DD-r²SCAN predicts that substitutional Ca on the Ga site in wurtzite gallium(III) nitride [#186] (net spin 1 μB at charge 0 and 0 μB at charge -1) (remark: such values missed their lab check) has a vertical PL energy, conduction band electron captured by the defect at q = 0 of 2.24 eV and a vertical valence-band-to-defect transition energy, initial charge 0 of 1.45 eV.

r²SCAN+rVV10 predicts that polar orthorhombic (Pca21) ZrO2 with Mn on 3.12% of the cation sites and compensating vacancies on 1.56% of the O sites (stress-free, one quasi-random Zr31MnO63 cell, uniform polarization reversal with oxygen crossing the cation planes, through Pbcm) (remark: not checked against measurements) has a ferroelectric switching energy barrier of 125.8 meV per formula unit, a ΔE(reversed − initial), same dopant site occupancy of 0.0 meV per formula unit and a Ps along c (ΔP/2) of 65.2 μC/cm2.

r²SCAN predicts that tetragonal (P42/nmc) ZrO2 with Ba on 9.38% of the cation sites and compensating vacancies on 4.69% of the O sites (stress-free, one quasi-random Zr29Ba3O61 cell) (remark: not checked against measurements; the tetragonal cell is distorted, and is tetragonal only on average) has a shortest lattice parameter of the pseudocubic cell of 5.164 angstrom, an intermediate pseudocubic lattice constant of 5.191 angstrom and a largest pseudocubic lattice parameter of 5.226 angstrom.

transition-state theory on r²SCAN+rVV10 gives the reaction Ru(dmbd)(CO)3 → Ru(dmbd)(CO)2* + CO* (Ru(dmbd)(CO)3 = tricarbonyl(2,3-dimethylbutadiene)ruthenium) at a full inhibitor layer of ethanol (bound by EtOH → C2H5O* + ½ H2; 6.7 per nm²) on bare TiN(100) (1.78 nm² cell, gas at 10 Pa) (remark: not checked against measurements; an unconfirmed saddle; the product can fall back, so it assumes a further step that takes 1 s; with estimated vibrations) a lg(r_net / s⁻¹) per site, competing pathways excluded, T = 150 °C of -26.8, a lg(r_net / s⁻¹) per site, competing pathways excluded, T = 250 °C of -24.8 and a lg(r_net / s⁻¹) per site, competing pathways excluded, T = 350 °C of -23.4.

RPBE//r²SCAN+rVV10 predicts that the etch step (*O)2Si(OH)2 + HF(g) → (*O)SiF(OH)2 + *OH (HF breaking the Si-O back bond, with a neighbouring group of the surface as the proton's relay) on amorphous SiO2 with an OH coverage of 4.1 nm⁻² (at a site where one Si atom starts bonded to O at 1.60, O at 1.63, O at 1.64, O at 1.64 Å, 1.45 nm² cell) (remark: r2SCAN+rVV10 missed its lab check on barriers; one patch of a glass that a learned potential made; one site of one small amorphous model; the surface is metastable, as it has a lower form) has an intrinsic barrier from the adsorbed state of 2.00 eV, a relative energy of the transition state, with the separated reactants as zero of 1.82 eV and a reverse activation barrier, Ea,rev of 2.01 eV.

GGA-PBEsol gives Chevrel-phase Mo3Te4 (r2SCAN structure) an average Fermi velocity of 2.06 ×10⁵ m/s.

PBE0-D3(BJ)//ωB97X-D3(BJ) predicts that gaseous SnClI2 (name: chlorodiiodotin) (remark: not checked against measurements; probably a little low, as the bonds to iodine come out too short) has a VEA of 3.12 eV and a VDE (anion) of 4.04 eV.

RPBE on r²SCAN geometries gives Co diffusing by the vacancy mechanism in pentatitanium trisilicide [#193] (on Ti's site, paired with a vacancy of Ti) (remark: not checked against measurements) a vacancy–solute binding energy, positive for attraction of 0.06 eV.